crystal	theory	r(Zn-Si), leaving ligand, reactant geometry [angstrom]	sum of Wiberg-Mayer bond orders to the leaving ligand	relaxed force constant of the dissociating bond [N/m]	Bader fragment charge of the leaving ligand before dissociation [e]	electronic dissociation energy to frozen fragments [kJ mol⁻¹]
gas-phase reaction Zn(SiH3)2 → Zn(SiH3) + SiH3	PBE0-D3(BJ)	2.373	0.58	128	-0.15	281